Computed values

H-passivated GaN(0001), except at the reaction site, reaction InCH3(g) + NH2* → NH(InH(CH3))* (insertion in a surface bond) at a surface Ga atom, H coverage of 3/4 monolayer, adjacent Ga-H group, surface supercell of 1.05 nm² | transition-state theory on HSE06-D3(BJ)//r2SCAN+rVV10 (remark: not checked against measurements; the surface rearranged as it relaxed) | decadic logarithm of the rate per available site in 1/s, from the gas phase over the barrier, at 1 Torr and 1100 °C 1.5 | lg(k/s⁻¹), adsorbed state → TS, at 700 °C -2.2 | lg(k/s⁻¹), adsorbed state → TS, at 900 °C 0.5 | lg(k/s⁻¹), adsorbed state → TS, at 1100 °C 2.4